Formula	System	Theory	Remark	Result
a-SiN:H with 20 at.% H (Si44N62H26 model)	reaction Si-N + NH3 → Si-NH2 + H-N of one molecule with one Si-N bond, at one 1.79 Å bond picked for a low transition state and for a low product, with the attacked Si bonded to 1 H and 3 N, and the leaving N to 1 H and 2 Si at angles of 109° and 136° to the bond, with the molecule beside it, before it reacts	r2SCAN+rVV10	the glass is a bond-switching model	QTAIM charge of the attacked Si center 2.99 e; Bader charge on the leaving N atom -1.95 e; net atomic charge of the molecule's N from Bader analysis -1.25 e; QTAIM charge of the transferred H atom 0.41 e
boron-doped amorphous silica (4 B per 15 Si, Si30B8O72 supercell)	reaction Si-O + H2O → Si-OH + H-O of one molecule with one Si-O bond, at one 1.63 Å bond picked for a low transition state and for a low product, with the attacked Si bonded to 4 O, and the leaving O to 1 B and 1 Si at an angle of 137° to the bond, with the molecule beside it, before it reacts	r2SCAN+rVV10	the glass is a bond-switching model	QTAIM charge of the attacked Si center 3.26 e; Bader charge on the leaving O atom -1.63 e; net atomic charge of the molecule's O from Bader analysis -1.26 e; QTAIM charge of the transferred H atom 0.63 e
Si28B6P4O75 model of BPSG with three B and two P for every 14 Si	reaction Si-O + H2O → Si-OH + H-O of one molecule with one Si-O bond, product state for one 1.62 Å Si–O bond chosen for a low-energy transition state, attacked Si bonded to 4 O, leaving O bonded to 2 Si with a bond angle of 144°	r2SCAN+rVV10	the glass is a bond-switching model	QTAIM charge of the attacked Si center 3.25 e; Bader charge on the leaving O atom -1.49 e; net atomic charge of the molecule's O from Bader analysis -1.47 e; QTAIM charge of the transferred H atom 0.70 e
Si46N32C26H28 model of a-SiCN:H at 21 at% H	reaction Si-N + H2O → Si-OH + H-N of one molecule with one Si-N bond, at one 1.79 Å bond picked for a low transition state and for a low product, with the attacked Si bonded to 1 H and 3 N, and the leaving N to 3 Si at angles of 89° and 120° to the bond, in the product	r2SCAN+rVV10	the glass is a bond-switching model	QTAIM charge of the attacked Si center 3.04 e; Bader charge on the leaving N atom -2.00 e; net atomic charge of the molecule's O from Bader analysis -1.47 e; QTAIM charge of the transferred H atom 0.44 e
carbon-doped oxide (SiCOH) with one CH3 per Si (amorphous Si22C22O33H66 model)	reaction Si-CH3 + NH3 → Si-NH2 + CH4 of one molecule with one Si-CH3 bond, at one 1.84 Å bond picked for a low product, with the attacked Si bonded to 3 O and 1 C, and the leaving C to 3 H and 1 Si at angles of 110°, 112° and 112° to the bond, before the molecule comes	r2SCAN+rVV10	the glass is a bond-switching model	QTAIM charge of the attacked Si center 3.14 e; Bader charge on the leaving C atom -0.75 e
amorphous SiO_x (x = 1.5) in a supercell of composition Si44O66	reaction Si-Si + HF → Si-F + H-Si of one molecule with one Si-Si bond, at one 2.37 Å bond picked for a low product, with the attacked Si bonded to 3 O and 1 Si, and the leaving Si to 2 O and 2 Si at angles of 99°, 109° and 117° to the bond, before the molecule comes	r2SCAN+rVV10	the glass is a bond-switching model	QTAIM charge of the attacked Si center 2.30 e; Bader charge on the leaving Si atom 1.96 e
non-crystalline silicon oxycarbide containing 9 atom % C but no H (simulation cell Si42C10O64)	reaction Si-C + H2O → Si-OH + H-C of one molecule with one Si-C bond, at one 1.89 Å bond picked as typical, with the attacked Si bonded to 3 O and 1 C, and the leaving C to 4 Si at angles of 107°, 114° and 117° to the bond, in the product	r2SCAN+rVV10	the glass is a bond-switching model	QTAIM charge of the attacked Si center 3.24 e; Bader charge on the leaving C atom -2.12 e; net atomic charge of the molecule's O from Bader analysis -1.48 e; QTAIM charge of the transferred H atom 0.01 e
amorphous SiO2 with one OH group per six Si atoms (Si36O75H6 model)	reaction Si-OH + H2 → Si-H + H2O of one molecule with one Si-OH bond, at one 1.62 Å bond picked for a low transition state, with the attacked Si bonded to 4 O, and the leaving O to 1 H and 1 Si at an angle of 114° to the bond, in the product	r2SCAN+rVV10	the glass is a bond-switching model	QTAIM charge of the attacked Si center 3.11 e; q_Bader(attacking H of the molecule) -0.66 e
porous organosilicate glass (SiCOH) with a CH3:Si ratio of 2:3 (Si27C18O45H54 model)	reaction Si-CH3 + HCl → Si-Cl + CH4 of one molecule with one Si-CH3 bond, at one 1.84 Å bond picked for a low product, with the attacked Si bonded to 3 O and 1 C, and the leaving C to 3 H and 1 Si at angles of 110°, 111° and 111° to the bond, at the transition state	r2SCAN+rVV10	the glass is a bond-switching model	QTAIM charge of the attacked Si center 3.17 e; Bader charge on the leaving C atom -0.44 e; net atomic charge of the molecule's Cl from Bader analysis -0.71 e; QTAIM charge of the transferred H atom 0.08 e
amorphous SiC:H with a hydrogen content of 42 at.% (simulation cell Si40C44H60)	reaction Si-C + HF → Si-F + H-C of one molecule with one Si-C bond, at one 1.92 Å bond picked as typical, with the attacked Si bonded to 4 C, and the leaving C to 2 H and 2 Si at angles of 103°, 109° and 120° to the bond, with the molecule beside it, before it reacts	r2SCAN+rVV10	the glass is a bond-switching model	QTAIM charge of the attacked Si center 2.65 e; Bader charge on the leaving C atom -1.40 e; net atomic charge of the molecule's F from Bader analysis -0.80 e; QTAIM charge of the transferred H atom 0.66 e
SiO2 glass	reaction Si-O + CH3OH → Si-OCH3 + H-O of one molecule with one Si-O bond, at one 1.62 Å bond picked for a low product, with the attacked Si bonded to 4 O, and the leaving O to 2 Si at an angle of 143° to the bond, at the transition state	r2SCAN+rVV10	a learned potential made the glass	QTAIM charge of the attacked Si center 3.25 e; Bader charge on the leaving O atom -1.53 e; net atomic charge of the molecule's O from Bader analysis -1.32 e; QTAIM charge of the transferred H atom 0.64 e
Si-rich a-SiN:H with 13 at.% H (Si52N56H16 model)	reaction Si-N + NH3 → Si-NH2 + H-N of one molecule with one Si-N bond, in the pre-reactive complex formed at one typical 1.75 Å bond, where the Si to be attacked has 4 N neighbours in the host and the leaving N binds 3 Si at 118° and 127° to that bond	r2SCAN+rVV10	the glass is a bond-switching model	QTAIM charge of the attacked Si center 3.08 e; Bader charge on the leaving N atom -2.30 e; net atomic charge of the molecule's N from Bader analysis -1.20 e; QTAIM charge of the transferred H atom 0.41 e
SiOCN (amorphous, 11 at% H, model formula Si40O40N18C10H14)	reaction Si-C + HF → Si-F + H-C of one molecule with one Si-C bond, at one 1.98 Å bond picked for a low transition state, with the attacked Si bonded to 2 O, 1 N and 1 C, and the leaving C to 2 H and 2 Si at angles of 97°, 109° and 140° to the bond, with the molecule beside it, before it reacts	r2SCAN+rVV10	the glass is a bond-switching model	QTAIM charge of the attacked Si center 3.04 e; Bader charge on the leaving C atom -1.33 e; net atomic charge of the molecule's F from Bader analysis -0.80 e; QTAIM charge of the transferred H atom 0.76 e
OSG (SiCOH) with a Si-CH2-Si to Si-O-Si ratio of 1:3 (Si32C16O48H32 cell)	reaction Si-O + HCl → Si-Cl + H-O of one molecule with one Si-O bond, at one 1.63 Å bond picked for a low transition state, with the attacked Si bonded to 2 O and 2 C, and the leaving O to 2 Si at an angle of 134° to the bond, before the molecule comes	r2SCAN+rVV10	the glass is a bond-switching model	QTAIM charge of the attacked Si center 3.03 e; Bader charge on the leaving O atom -1.65 e
Si3N4 glass	reaction Si-N + H2 → Si-H + H-N of one molecule with one Si-N bond, unreacted host alone, one representative scissile bond (1.74 Å), target Si centre bound to 4 N, leaving-group N bound to 3 Si at 93° and 145° to the scissile bond	r2SCAN+rVV10	a learned potential made the glass	QTAIM charge of the attacked Si center 3.04 e; Bader charge on the leaving N atom -2.31 e
fluorosilicate glass (SiOF) with 7% F (modelled as Si36F8O68)	reaction Si-F + HBr → Si-Br + HF of one molecule with one Si-F bond, at one 1.58 Å bond picked for a low transition state, with the attacked Si bonded to 1 F and 3 O, and the leaving F to 1 Si, at the transition state	r2SCAN+rVV10	the glass is a bond-switching model	QTAIM charge of the attacked Si center 3.17 e; Bader charge on the leaving F atom -0.79 e; net atomic charge of the molecule's Br from Bader analysis -0.55 e; QTAIM charge of the transferred H atom 0.61 e